Task: estimate the ωB97M-V//r2SCAN+rVV10 result for the ligand transfer F* + Hacac → acac* + HF, which hands acac to a top Li atom (originally bonded to 5 F) on LiF(100) (1.18 nm^2 surface supercell) (remark: not checked against measurements; includes a rearrangement after desorption; other bonds change too; the ligand ends on another atom).
Answer: E_des(product) -0.35 eV

Q: What does HSE06-D3(BJ)//r2SCAN+rVV10 give for the etch step (*O)2SiF2 + HF(g) + NH3(g) → (*O)SiF3 + *OH + NH3(g) (HF breaking the Si-O back bond, with NH3 as the proton's relay; once the site has reacted with 2 HF) on bare α-quartz SiO2(0001), closed by siloxane bridges (1.44 nm² cell) (remark: not checked against measurements; a better way to the gas may need less)?
A: The E_des of the gaseous product is 0.80 eV.

Q: What does HSE06-D3(BJ)//r2SCAN+rVV10 with a CCSD(T) cluster correction give for the reaction Si-H* + AlH3(NMe3) → Si-AlH2(NMe3)* + H2 (ligand exchange on a hydrogen-ended surface) on Si(100)-2×1 fully terminated by H–Si–Si–H dimers (slab area 1.18 nm² per cell) (remark: not checked against measurements; includes a rearrangement after desorption)?
A: The ΔE_des (gaseous product) is -0.08 eV.

Q: What does rev-vdW-DF2//r2SCAN+rVV10 give for the etch step (*C)2SiF2 + HF(g) + H2O(g) → (*C)SiF3 + *CH + H2O(g) (HF breaking the Si-C back bond, with H2O as the proton's relay; once the site has reacted with 1 HF) on 4H-SiC(0001) slab whose top-layer Si atoms are each capped with a single H (supercell cross-section 0.98 nm²) (remark: not checked against measurements; a better way to the gas may need less; on the hexagonally stacked one of this polytype's two terraces; other bonds change too)?
A: The E_des of the gaseous product is 0.13 eV.